First-principles data

underdense amorphous InGaZnO4 of density 4.75 g/cm³, Zn atom (bonded to 4 O at 1.92 to 2.01 Å), defect-free, quenched sample 1 by HSE06 on r2SCAN geometries (remark: such values missed their lab check; a learned potential made the glass) → quadrupole coupling C_Q of ⁶⁷Zn 19.1 MHz
a-In–Ga–Zn–O with cation ratio In:Ga:Zn = 1:1:4, Zn atom (bonded to 4 O at 1.89 to 2.42 Å), defect-free, quenched sample 4 by LAK on r2SCAN geometries (remark: such values missed their lab check; a learned potential made the glass) → quadrupole coupling C_Q of ⁶⁷Zn 42.6 MHz
amorphous In-Ga-Zn oxide (In:Ga:Zn = 1:2:1), Zn atom (bonded to 4 O; 3.39 Å from the defect) at an O vacancy (charge 0; the missing O was bonded to 3 Ga; nearest metals Ga at 1.5 Å, Ga at 1.7 Å, Ga at 2.6 Å, Ga at 3.4 Å and Zn at 3.4 Å) by LAK on r2SCAN geometries (remark: such values missed their lab check; a learned potential made the glass; the sign means little, as η is near 1) → quadrupole coupling C_Q of ⁶⁷Zn 24.5 MHz
a-In–Ga–Zn–O with cation ratio In:Ga:Zn = 1:1:2, Zn atom (bonded to 5 O at 1.94 to 2.44 Å), defect-free, quenched sample 5 by LAK on r2SCAN geometries (remark: such values missed their lab check; a learned potential made the glass) → quadrupole coupling C_Q of ⁶⁷Zn 22.8 MHz